Simulation summary

monoclinic zirconium dioxide, O vacancy defect adjacent to Cl at the O position, most stable geometry for each charge state by r2SCAN (remark: not checked against measurements) → minimum principal component of the elastic dipole tensor, charge state +1, Fermi level at the valence band maximum (positive for expansion) 1.5 eV, P2 (principal elastic dipole components ordered P1 ≤ P2 ≤ P3, positive = expansive), q = +1, EF = E_VBM 14.8 eV, P_max(q = +1, EF = E_VBM), largest eigenvalue of the elastic dipole tensor (positive = expansion) 18.2 eV
IrAl3 [P63/mmc, No. 194] by rev-vdW-DF2 → nearest-neighbour Al-Al distance 2.662 Å, nearest Al–Ir separation 2.475 Å
vanadium disilicide [P6222, No. 180], Si lattice sites left vacant at random, Si-site fraction 18%, overall site fraction 12.2/100 by PBEsol (remark: the lattice partly rebuilt itself on relaxing; a cell changed shape, which a film might not allow) → typical V–V NN distance 2.91 Å, typical dNN(V→Si) 2.43 Å, typical Si–Si NN distance 2.44 Å
bare Ir(111), reaction Ta(NMe2)5 → Ta(NMe2)4* + NMe2* (dissociative adsorption), 1.02 nm² cell by r2SCAN+rVV10 (remark: not checked against measurements) → E_ads before reaction (negative = bound) -2.15 eV, energy of reaction, from isolated reactants to product -2.89 eV, reaction energy at the most stable site found, from separated reactants to product -3.23 eV
HfO2(-111) (monoclinic, hydroxylated, 2.3 terminal OH nm⁻² + 2.3 bridging OH nm⁻²), S atom (bonded to H and C, and to Hf of the surface; donating an H bond to O) of intact adsorbed PhSH, θ = 0.76 nm⁻² by r2SCAN ΔSCF on r2SCAN+rVV10 geometries (remark: its lab check passed, but had no case like this) → S 2p3/2 BE (vs. E_vac of the adsorbate-free surface, one-point calibration to experiment) 168.32 eV
a free-standing (011) film of 8 cation layers cut from polar orthorhombic (Pca21) Hf0.5Zr0.5O2, polar axis c, Hf and Zr in alternate planes, with 1 × (O replaced by N on the positive face and O replaced by F on the negative face) per 37 Å² cell by HSE06 on r2SCAN+rVV10 geometries (remark: not checked against measurements) → surface formation energy (mean of both faces, relative to the crystal and free HF and NH3 and H2O at 0 K) 1.6 J m⁻², energy relative to the bulk monoclinic (P21/c) phase and free HF and NH3 and H2O at 0 K 545.1 meV per cation, energy of the uncleaved crystal above the bulk monoclinic phase (space group P21/c) 66.5 meV per cation, electron potential energy in vacuum outside the positive polar surface minus that outside the negative one -0.13 eV
T-phase (P42/nmc) ZrO2 (101) film with 6 layers of metal ions and vacuum on both sides, indices referred to a 3.6 × 3.6 × 5.2 Å cell, clean surfaces, 2 Y substituting for Zr and 1 O vacancy per 45 Å² surface cell, dopants in the second cation layer from the surface by r2SCAN+rVV10 (remark: not checked against measurements; the k-mesh can miss a band edge) → IP (surface near the dopants) 6.11 eV, ionization energy at the surface far from the dopants 7.15 eV, dopant-side electron affinity 1.98 eV, depth of the conduction band minimum below the vacuum level of the far face 3.01 eV, calculated E_gap (counting any surface states) 4.1 eV
aqueous Si–Si bond cleavage in Si(SiH3)F2-SiH3 (a cluster model of silicon) by H2O with the assistance of H3PO4, associative pathway, 3 additional explicit waters, etchant concentration 1 mol/L by B3LYP-D4/C-PCM (remark: this method missed its lab check) → rise in G at 25 °C evaluated between the same two points as the ωB97M-V barrier 102.4 kJ/mol
F-covered Al(100) at a coverage of 18.9 F atoms/nm², starting from the clean surface, removal of one surface atom as AlF3(g), 1.27 nm² surface cell by RPBE//r2SCAN+rVV10 (remark: not checked against measurements; a rebuilt layer, which a real surface needn't reach; an upper bound) → E_removal (easiest site found, any ligands from the surface) 1.32 eV
gaseous PhSH, name: benzenethiol by ωB97M-V//ωB97X-D3(BJ) → C 2p character of the orbital vacated on vertical ionization 55 %, S 3p character of the orbital vacated on vertical ionization 43 %, RMS radius of the vertically ionized orbital 2.2 Å
amorphous SiO2 with 4.1 OH per nm², carrying the product of O-H* + Ru(dmpd)2 → O-Ru(dmpd)* + Hdmpd, H2 adsorbed, 1.45 nm² supercell by transition-state theory on ωB97M-V//r2SCAN+rVV10 (remark: not checked against measurements; one patch of a glass that a learned potential made; the precursor's own reaction is doubtful; the slab has a lower form) → kB T² d ln k_des/dT for molecular desorption at 250 °C 0.51 eV, log10[k_des,mol (s⁻¹)] at 150 °C 9.4, log10[k_des,mol (s⁻¹)] at 250 °C 10.6, log10[k_des,mol (s⁻¹)] at 350 °C 11.4, log10[k_des,mol (s⁻¹)] at 450 °C 11.9
amorphous InGaZnO4 (cooled at 270 K/ps), O atom (bonded to 2 In and 2 Zn; 2.57 Å from the defect) at interstitial H (charge -1; as H on metal; nearest metals Zn at 1.7 Å, In at 1.8 Å, Ga at 2.5 Å, Zn at 3.3 Å and Zn at 3.3 Å) by LAK on r2SCAN geometries (remark: such values missed their lab check; a learned potential made the glass; usually not the lowest form at this charge) → C_Q(¹⁷O) -1.28 MHz
gas-phase reaction Fe(vtms)(CO)4 → Fe(CO)4 + SiMe3(vinyl), vtms: vinyltrimethylsilane by PBE0-D3(BJ) → shortest Fe-C bond to the ligand that leaves, measured in the reactant before dissociation 2.091 Å, longest Fe-C contact to the leaving ligand before dissociation, in the reactant 2.121 Å, total Mayer-Wiberg bond order to the leaving ligand 0.77, Bader fragment charge of the leaving ligand before dissociation -0.14 e, electronic dissociation energy to unrelaxed fragments 228 kJ/mol
Mg at the Σ5 (210)[001] symmetric tilt grain boundary in fcc Cu, substituting for Cu, 1.17 solute atoms per nm² by r2SCAN → nearest-neighbour Mg–Cu spacing (minimum) 2.67 Å, Bader charge of the Mg solute 1.58 e, additional expansion perpendicular to the boundary plane vs. the clean boundary 0.08 Å
hydroxylated anatase TiO2 (001) surface, terminal OH density 4.7 nm⁻², following replacement of 3.1 OH nm⁻² by Br, reaction OH(surface) + HBr(g) → Br(surface) + H2O(g), 1.28 nm² surface cell by RPBE//r2SCAN+rVV10 (remark: not checked against measurements) → mean energy change of the reaction on going from zero to this coverage 0.04 eV, mean ΔE_rxn from 1.6 nm⁻² up to this coverage 0.10 eV
In-Ga-Zn oxide (amorphous, 5:1:6 metal atomic ratio), O atom (bonded to 3 In and 1 Ga; to 2 In and 1 Ga without the defect; 3.07 Å from the defect) at an O vacancy holding one H (charge +1; as H on metal; the missing O was bonded to 1 In, 1 Ga and 1 Zn; nearest metals Zn at 1.8 Å, Ga at 2.0 Å, In at 2.7 Å, Zn at 3.3 Å and Zn at 3.4 Å) by LAK on r2SCAN geometries (remark: such values missed their lab check; a learned potential made the glass) → C_Q(¹⁷O) -3.95 MHz
a-In-Ga-O (cation ratio In:Ga = 1:1), O atom (neighbours Ga at 1.87 Å (which has 5 O), Ga at 1.89 Å (5 O), In at 2.07 Å (5 O); 3.64 Å from the defect) at an O vacancy (charge +2; the missing O was bonded to 3 In; nearest metals In at 1.9 Å, In at 2.3 Å, In at 2.4 Å, In at 3.1 Å and Ga at 3.2 Å) by r2SCAN with a full core hole (remark: such values missed their lab check; a learned potential made the glass) → E_onset(with defect) − E_onset(without defect) for the same atom's O K-edge absorption -0.81 eV, shift in the center of gravity of the O K-edge absorption relative to the same atom without the defect 0.34 eV
wurtzite AlN alloyed with Zn and Hf at 12.5% and 12.5% of the cation sites, respectively, unstressed, one Al36Zn6Hf6N48 SQS, uniform polarity inversion across the flat-layer hexagonal state by r2SCAN (remark: the same calculation in r2SCAN+rVV10 missed its lab check; real films switch at far lower fields) → theoretical intrinsic coercivity from the steepest slope of the polarization-reversal path, forward 22.1 MV/cm, backward-switching intrinsic Ec, from the steepest gradient of the energy–polarization path 22.6 MV/cm
NH3 adsorbed on fluorinated bixbyite In2O3(111), with 3.4 bridging F per nm², coverage 0.56 per nm², intact by rev-vdW-DF2//r2SCAN+rVV10 (remark: not checked against measurements) → binding energy to the surface (negative if bound) -1.19 eV
stepped Si(001)-(2×1) (rebonded SB steps, otherwise clean), reaction Cl* + H* → HCl(g) (recombinative desorption) at two neighbouring rebonded atoms at a step's foot (Si-Cl and Si-H), 4.73 nm² surface cell by RPBE//r2SCAN+rVV10 (remark: r2SCAN+rVV10 missed its lab check on barriers; a structure isn't fully relaxed; no saddle was found; other bonds change too; the steps were kept buckled, though a level form with spins is lower in some methods) → Ea 2.52 eV
H at the Σ13 (431) symmetric tilt grain boundary about [-111] in bcc Mo, 1.01 nm² per solute atom by r2SCAN (remark: not checked against measurements) → free-surface segregation energy, ΔE_seg^FS, relative to interstitial solute in bulk Mo, for the lowest-energy site on either fracture surface (negative = segregation favored) -1.50 eV
C monomer on Ni(111) by r2SCAN+rVV10 (remark: not checked against measurements) → adsorption energy relative to the free atom (negative = bound) -6.657 eV
SiC [F-43m], slip by 1/2[1-10] on (111), in the shuffle set by LDA on r2SCAN geometries (remark: not checked against measurements) → unstable stacking fault energy γ_usf with relaxation only normal to the slip plane 3839 mJ/m²
bare Ru(0001), O atom (bonded to 2 H, and to Ru of the surface) of intact adsorbed H2O, coverage 0.99 per nm² by r2SCAN ΔSCF on r2SCAN+rVV10 geometries → BE(O 1s) relative to the Fermi edge with single-line experimental calibration 533.22 eV
lithium niobate [R3c, No. 161], LiNbO3 structure, under uniaxial tensile stress along [2-1-10] by PBEsol → tensile stress (true) at 1% extension 1.61 GPa, tensile stress (true) at 2.5% extension 4.03 GPa, tensile stress (true) at 5% extension 7.56 GPa, tensile stress (true) at 6.2% extension 8.93 GPa, tensile stress (true) at 7.5% extension 9.79 GPa, tensile stress (true) at 8% extension 9.97 GPa
gas-phase Ni(CO)3⁺ production via e⁻ + Ni(CO)3(PH3) → Ni(CO)3⁺ + PH3 + 2e⁻ by r2SCAN-D4//ωB97X-D3(BJ) (remark: not checked against measurements; the double hybrid and the other functionals disagree) → 0 K thermochemical threshold energy 9.77 eV
amorphous In-Ga-Zn oxide (In:Ga:Zn = 1:3:6), Zn atom (neighbours O at 1.97, 2.04 and 2.12 Å; H at 1.58 Å; nearest metal Zn at 2.78 Å; 1.58 Å from the defect) at an O vacancy holding two H (charge 0; as two H on metals; the missing O was bonded to 1 Ga and 3 Zn; nearest metals Ga at 1.9 Å, Zn at 2.0 Å, Zn at 2.0 Å, Zn at 2.3 Å and Ga at 3.4 Å) by r2SCAN (remark: such values missed their lab check; a learned potential made the glass; the sign means little, as η is near 1) → ⁶⁷Zn quadrupole coupling constant (C_Q) 34.4 MHz, asymmetry parameter of the nuclear quadrupole interaction 0.87
indium phosphide [P63mc, No. 186], (0001) I3 (T2) stacking fault, periodic images 55 Å apart by HSE06 on r2SCAN geometries (remark: a shift away from the gap comes only from the repetition) → calculated bandgap narrowing 0.011 eV, valence band maximum relative to that of the perfect crystal -0.003 eV, conduction band offset relative to the perfect crystal (positive upward) -0.014 eV
polar orthorhombic (Pca21) ZrO2 with Mn on 6.25% of the cation sites and compensating vacancies on 3.12% of the O sites, unstressed, one Zr30Mn2O62 special quasi-random structure, single-domain, long axis labelled 1, positive 3 along the polarization relative to the fluorite parent phase by PBEsol (remark: not checked against measurements) → piezoelectric tensor component d33 -1.8 pm/V, piezoelectric tensor component d31 -2.0 pm/V, piezoelectric tensor component d32 -3.5 pm/V, piezoelectric tensor component d15 -2.8 pm/V, piezoelectric tensor component d24 9.6 pm/V, effective thin-film piezoelectric constant d33,f, clamped in plane, along c -3.60 pm/V
Ruddlesden-Popper Ba2HfO4, (001) film at +2% biaxial strain, space group P42/ncm, the ideal Ruddlesden-Popper cell's axes a ≤ b, single domain at 0 K and fixed strain by LDA (remark: not checked against measurements; functionals give different space groups) → Tr(ε_static)/3 41.7, static dielectric constant εs normal to the film plane 17.0, static dielectric constant ε0 in the a direction 54.1, total (electronic + ionic) dielectric constant along b 54.1, static k value in the c direction 17.0
vapor-phase AlH2(NH2) splitting into neutral AlH2 and NH2 fragments by ωB97M-V//ωB97X-D3(BJ) (remark: not checked against measurements) → BDE(0 K) 4.73 eV
nickel disilicide [Fm-3m, No. 225], antisite mixing between the sublattices, long-range atomic order 0.89, ordered limit 1, random limit 0 by r2SCAN on PBEsol geometries → Fermi-level DOS per atom 0.24 states/(eV atom), energy per atom relative to the perfect crystal 0.056 eV atom⁻¹